DFT results

a free-standing (111)-cut slab of Pbca TiO2 (brookite) containing 4 layers of metal atoms (indexed on a 9.2 × 5.4 × 5.1 Å cell, with 4 H2O taken up on each face per 74 Å² cell) was studied in one-shot HSE06 on r2SCAN+rVV10 orbitals and geometries (remark: not checked against measurements; these methods wrongly put other TiO2 phases below rutile), where its energy above the bulk rutile polymorph (P42/mnm) plus free H2O at 0 K equals -44.0 meV per cation and its parent-crystal energy referenced to the bulk P42/mnm rutile phase equals -42.7 meV per cation.